| crystal | symmetry | functional | remark | mixing energy relative to Zn and Ag in the P63/mmc structure [meV atom⁻¹] |
|---|---|---|---|---|
| ZnAg | C2/m | PBE+D3(BJ) | doubtful: it includes the strain energy of another functional's geometry | -60.80 |
| ZnAg3 | Imm2 | PET-MAD-S 1.6 (machine-learned potential) | doubtful: the cell and its end members may not have kept one structure | -20.88 |